Au₂SrBa₄S₇O (Cm), -1.5% biaxial strain parallel to (100) | PET-MAD-S 1.6 (machine-learned potential) | lowest optical phonon at the zone centre (negative if imaginary) 30.67 cm⁻¹
ordered Mg₀.₅Hg₀.₅O (R3̄m), at 4 GPa | HSE | volume 13 Å³ per atom
In₂Zn₂CdO₆ (R3m), at 5 GPa | HSE | volume 13 Å³ per atom
CdMg3ZnS2Te3 (Cm), -0.8% biaxial strain in the (001) plane | PBEsol+D3 | energy relative to the unstrained cell 0.532 meV/atom | mean in-plane stress, positive in tension -0.432 GPa
PbMgSr₂S₄ (P2/m) | PET-OMAD-S (machine-learned potential) | formation energy -1.5 eV per atom
D022 Ni₃V, -0.75% biaxial strain parallel to (001) | r²SCAN | lowest optical phonon at the zone centre (negative if imaginary) 215.7 cm⁻¹
Al₂CuPtIr₂ (C2) | r²SCAN | phonon-limited resistivity at 300 K 12 μΩ cm
Al₂InScO₆ (P3̄m1) | HISS | electron effective mass 0.48 electron masses
Sb4O2S2TeSe (Cm) | r2SCAN+D3(BJ) | shortest distance from S to its first shell of neighbours 2.428 Å | longest distance from S to its first shell of neighbours 2.436 Å
ZnCd₆S₇ (R3m) | Stillinger-Weber (force field) | lowest optical phonon at the zone centre (negative if imaginary) 37.98 cm⁻¹
Mo₂C (R3̄m) | PBEsol+DMFT | largest lasting moment of a d shell in the paramagnet 0.083 μB | largest instantaneous moment of a d shell 1.746 μB | mass enhancement of the quasiparticles 1.096
cubic InP (F4̄3m), [110], [001] shear strain component = +2.4% | WC | energy relative to the unstrained cell 1.963 meV/atom | shear stress 1.030 GPa